Simulation summary

| Formula | Space group | System | Theory | Remark | Conduction-band effective mass [mₑ] | measured |
|---|---|---|---|---|---|---|
| orthorhombic NaMgHBr$_{2}$ | Pmmm | - | PW91 | - | 0.38 | - |
| wurtzite GaN | P6$_{3}$mc | - | r²SCAN+D3(BJ)-ATM | - | 0.19 | electron mass 0.2 m_e |
| monoclinic Y$_{2}$Sc$_{2}$GaN$_{5}$ | C2/m | on the lattice of Y2Sc2InN5 | GGA-PBE | - | 0.34 | - |
| monoclinic Pb$_{3}$CdSe$_{4}$ | C2/m | +3% biaxial strain in the (100) plane | rSCAN | - | 0.22 | - |
| AgTlTeO3 | Iba2 | - | GGA-PBE | - | 0.57 | - |
| monoclinic GeSi$_{5}$ | P2/m | - | GFN1-xTB (tight binding) | - | 0.39 | - |
| monoclinic TiWO$_{5}$ | Pm | - | optB88-vdW | doubtful | 0.73 | - |
| orthorhombic WMoSSe$_{3}$ | Pmn2$_{1}$ | -1% biaxial strain in the (010) plane | GFN1-xTB (tight binding) | - | 0.88 | - |
| Zr2TiGeO8 | Cm | +2% biaxial strain in the (100) plane | GGA-PBEsol | - | 1.34 | - |
| orthorhombic MgZn$_{2}$Se$_{3}$ | Imm2 | +4.5% uniaxial strain along [001], other dimensions held | GLLB-SC | - | 0.16 | - |
| willemite-II Si3N4 | I-43d | -1.5% biaxial strain in the (110) plane | GGA-PBEsol | - | 0.58 | Si3N4 (amorphous): electron mass 0.5 m_e (film, approximate value) |
| rhombohedral Cs$_{4}$MnAs$_{2}$Cl$_{12}$ | R-3m | - | GGA-PBE | - | 0.54 | - |
| rhombohedral AgNO$_{3}$ | R3m | - | rSCAN | - | 0.90 | - |
| tetragonal ScTaO$_{4}$ | P-4m2 | - | GGA-PBE | doubtful | 0.68 | - |
| cubic ThPdSn | F-43m | - | SCAN | - | 0.28 | - |
| monoclinic KNaPt₄Se₃S₃ | #8 | -0.8% biaxial strain in the (001) plane | GGA-PBE | doubtful | 0.40 | - |
| monoclinic ZrS$_{2}$ | P2$_{1}$/c | - | GGA-PBEsol | - | 0.55 | - |
| Pb₄SSeTe₂ | Pm | - | r²SCAN | - | 0.17 | - |
| tetragonal CO$_{2}$ | I-4m2 | - | GGA-PBE | - | 1.40 | - |
| rhombohedral Ga$_{5}$P$_{3}$As$_{2}$ | R3m | +1.2% biaxial strain in the (0001) plane | PW91 | - | 0.06 | - |
| MgLa2O4 | I4/mmm | - | r²SCAN+rVV10 | - | 0.55 | - |
| MgI$_{2}$ | - | isolated sheet | GGA-PBE | - | 0.41 | - |
| tetragonal HfZr$_{3}$O$_{8}$ | P-4m2 | - | PBEsol+SOC | - | 0.81 | - |
| defect chalcopyrite CdIn2Te4 | I-4 | -0.8% uniaxial strain along [001] | GGA-PBE | - | 0.09 | unstrained CdIn2Te4 (I-4): electron mass 0.15 m_e (approximate, thermoelectric power) |
| tetragonal MgGe$_{3}$O$_{4}$ | P4mm | - | rev-vdW-DF2 | - | 0.45 | - |
| CdInAlO4 | R3m | +0.8% biaxial strain in the (11-20) plane | GGA-PBEsol | - | 0.21 | - |
| CaCO3 | Pnma | - | PBEsol+D3 | - | 1.32 | - |
| tetragonal Y$_{2}$O$_{3}$ | P-42$_{1}$c | +0.8% biaxial strain in the (110) plane | TPSS | - | 0.51 | - |
| monoclinic Li$_{3}$CuC$_{2}$O$_{6}$ | C2/m | at 12 GPa | GGA-PBE | - | 1.46 | - |
| tetragonal MoWO$_{6}$ | P4mm | +2.4% biaxial strain in the (110) plane, other dimensions held | GGA-PBEsol | doubtful: the cells may differ in a second way, such as a distortion that only some of them made, so their differences needn't come from the stated change | 0.38 | - |
| HfGeSiO6 | P2 | - | r²SCAN | - | 0.61 | - |
| orthorhombic In$_{4}$GaP$_{4}$As | Imm2 | - | SCAN | - | 0.06 | - |